Task: estimate the MACE-MPA-0 (machine-learned potential) result for NaO2Cl [C2/c].
Answer: Hill shear modulus 10.51 GPa, VRH Young's modulus 27.19 GPa, Poisson's ratio (Voigt–Reuss–Hill average) 0.293, polycrystalline P-wave velocity 3.903 km/s, polycrystalline shear wave velocity 2.111 km/s and θD^el 278.9 K

Task: estimate the PET-OMAD-S (machine-learned potential) result for Lu3Ru2Al [P4/mmm].
Answer: Hill shear modulus 52.02 GPa, VRH Young's modulus 133.4 GPa, c11 187.2 GPa, c12 65.97 GPa, c13 72.16 GPa and c33 133.2 GPa

Q: What does rVV10 give for SiSe2 [P-3m1]?
A: The Hill shear modulus is 24.06 GPa, the VRH Young's modulus is 60.04 GPa, the energy difference ΔE with respect to the C2221 phase is 8.43 meV/atom and the Poisson's ratio (Voigt–Reuss–Hill average) is 0.248.

Q: What does SevenNet-0 (machine-learned potential) give for Cr4YC4 [I4/m]?
A: The Hill shear modulus is 63.84 GPa, the VRH Young's modulus is 169.8 GPa, the c11 is 245.7 GPa, the c12 is 124.9 GPa, the c13 is 129.7 GPa and the c33 is 237.4 GPa.

Task: estimate the SevenNet-l3i5+D3(BJ) (machine-learned potential) result for TaLaN2O [P4mm].
Answer: Hill shear modulus 80.29 GPa, VRH Young's modulus 208.0 GPa, c11 302.2 GPa, c12 135.3 GPa, c13 85.14 GPa and c33 310.8 GPa

Task: estimate the MACE-MPA-0 (machine-learned potential) result for BaHOBr [P6_3mc] (at the lattice parameters of SrHOBr).
Answer: Hill shear modulus 9.79 GPa, VRH Young's modulus 27.63 GPa, c11 64.22 GPa, c12 51.40 GPa, c13 35.82 GPa and c33 93.59 GPa

Q: What does PET-MAD-S 1.6 (machine-learned potential) give for CuAg2NTe4 [I-4] (remark: doubtful: it relaxed to a cell whose proportions differ from the given one's by over 8%)?
A: The Hill shear modulus is 15.41 GPa, the VRH Young's modulus is 42.23 GPa, the c11 is 76.00 GPa, the c12 is 53.67 GPa, the c13 is 46.15 GPa and the c33 is 56.41 GPa.

Q: What does PET-OMAD-S (machine-learned potential) give for Zn2HgTe3 [Imm2]?
A: The Hill shear modulus is 18.13 GPa, the VRH Young's modulus is 48.04 GPa, the Poisson's ratio (Voigt–Reuss–Hill average) is 0.325, the polycrystalline P-wave velocity is 3.256 km/s, the polycrystalline shear wave velocity is 1.660 km/s and the θD^el is 178.1 K.

Q: What does DFT (PBEsol) give for KPtH3 [P63/mmc] (on the lattice of KPdH3)?
A: The Hill shear modulus is 16.61 GPa, the VRH Young's modulus is 43.02 GPa, the c11 is 37.67 GPa, the c12 is 15.04 GPa, the c13 is 8.19 GPa and the c33 is 265.0 GPa.

Q: What does PET-OMat-S (machine-learned potential) give for AlGa3Ti4 [Pmm2] (at the lattice parameters of Zr4Ga3Al)?
A: The Hill shear modulus is 22.53 GPa, the VRH Young's modulus is 55.22 GPa, the Poisson's ratio (Voigt–Reuss–Hill average) is 0.225, the polycrystalline P-wave velocity is 3.749 km/s, the polycrystalline shear wave velocity is 2.232 km/s and the θD^el is 272.7 K.

Task: estimate the MACE-MPA-0 (machine-learned potential) result for Ga3Rh2Ru [P4/mmm].
Answer: Hill shear modulus 78.47 GPa, VRH Young's modulus 206.9 GPa, c11 290.8 GPa, c12 141.2 GPa, c13 137.1 GPa and c33 297.6 GPa

Q: What does SevenNet-l3i5 (machine-learned potential) give for Cu4Mg2SiGeS8 [Amm2]?
A: The Hill shear modulus is 24.42 GPa, the VRH Young's modulus is 65.66 GPa, the Poisson's ratio (Voigt–Reuss–Hill average) is 0.344, the polycrystalline P-wave velocity is 5.387 km/s, the polycrystalline shear wave velocity is 2.624 km/s and the θD^el is 327.1 K.

Task: estimate the PET-OMat-S (machine-learned potential) result for Ru10Cu2MoW3 [P4/mmm].
Answer: Hill shear modulus 126.4 GPa, VRH Young's modulus 328.1 GPa, c11 470.0 GPa, c12 106.5 GPa, c13 228.0 GPa and c33 373.4 GPa

Task: estimate the CHGNet 0.3.0 (machine-learned potential) result for W2ZnMgO8 [P2].
Answer: Hill shear modulus 37.60 GPa, VRH Young's modulus 101.4 GPa, Poisson's ratio (Voigt–Reuss–Hill average) 0.348, polycrystalline P-wave velocity 4.792 km/s, polycrystalline shear wave velocity 2.313 km/s and θD^el 342.6 K

Q: What does optPBE-vdW give for ZnAl2SiN4 [I-42m] (on the lattice of ZnAl2GeN4)?
A: The Hill shear modulus is 116.3 GPa, the VRH Young's modulus is 278.8 GPa, the c11 is 249.2 GPa, the c12 is 103.2 GPa and the c13 is 106.6 GPa.

Q: What does EAM (force field) give for Pt13Pd2 [P-1]?
A: The Hill shear modulus is 63.46 GPa, the VRH Young's modulus is 177.2 GPa, the Poisson's ratio (Voigt–Reuss–Hill average) is 0.396, the polycrystalline P-wave velocity is 4.257 km/s, the polycrystalline shear wave velocity is 1.767 km/s and the θD^el is 241.5 K.

Q: What does PET-MAD-S 1.6 (machine-learned potential) give for CuLaSb [P6_3/mmc]?
A: The Hill shear modulus is 31.92 GPa, the VRH Young's modulus is 82.16 GPa, the c11 is 102.6 GPa, the c12 is 34.78 GPa, the c13 is 54.89 GPa and the c33 is 84.73 GPa.

Task: estimate the PET-OMat-S (machine-learned potential) result for Mo2Ba6N6O [R-3].
Answer: Hill shear modulus 25.94 GPa, VRH Young's modulus 67.06 GPa, c11 102.2 GPa, c12 38.73 GPa, c13 36.51 GPa and c33 67.45 GPa

Task: estimate the PET-OMAD-S (machine-learned potential) result for CdZnHgBeS4 [Cm].
Answer: Hill shear modulus 27.06 GPa, VRH Young's modulus 71.87 GPa, Poisson's ratio (Voigt–Reuss–Hill average) 0.328, polycrystalline P-wave velocity 4.479 km/s, polycrystalline shear wave velocity 2.267 km/s and θD^el 277.2 K

Task: estimate the SevenNet-0 (machine-learned potential) result for CaLi4Sb2 [R-3m].
Answer: Hill shear modulus 17.57 GPa, VRH Young's modulus 44.84 GPa, Poisson's ratio (Voigt–Reuss–Hill average) 0.276, polycrystalline P-wave velocity 4.112 km/s, polycrystalline shear wave velocity 2.286 km/s and θD^el 270.6 K

Task: estimate the PET-OMat-S (machine-learned potential) result for CoRh2Se6 [C2/m].
Answer: Hill shear modulus 45.43 GPa, VRH Young's modulus 116.4 GPa, Poisson's ratio (Voigt–Reuss–Hill average) 0.281, polycrystalline P-wave velocity 4.539 km/s, polycrystalline shear wave velocity 2.506 km/s and θD^el 312.5 K

Task: estimate the MACE-MPA-0 (machine-learned potential) result for Co2NiIr2Al5 [P-1] (P-1 order).
Answer: Hill shear modulus 93.79 GPa, VRH Young's modulus 243.9 GPa, maximum phonon frequency at Γ (simulation cell) 394.7 cm⁻¹, energy relative to the ordered Cm structure -0.835 meV/atom, Poisson's ratio (Voigt–Reuss–Hill average) 0.300 and polycrystalline P-wave velocity 6.000 km/s

Q: What does PET-OMAD-S (machine-learned potential) give for La2Li3AlSn4 [P-4m2]?
A: The Hill shear modulus is 28.64 GPa, the VRH Young's modulus is 72.24 GPa, the c11 is 84.23 GPa, the c12 is 37.35 GPa, the c13 is 33.03 GPa and the c33 is 78.92 GPa.

In experiments on SiO2 (amorphous, fused silica), the Young's modulus is 73.1 GPa (298 K). In experiments on SiO2 (amorphous, silica glass), the shear modulus is 31.2 GPa.
Q: What does rVV10 give for silicon(IV) oxide (SiO2) [P-3m1]?
A: The Hill shear modulus is 55.08 GPa, the VRH Young's modulus is 137.5 GPa, the c11 is 471.5 GPa, the c12 is 115.9 GPa and the c13 is 8.95 GPa.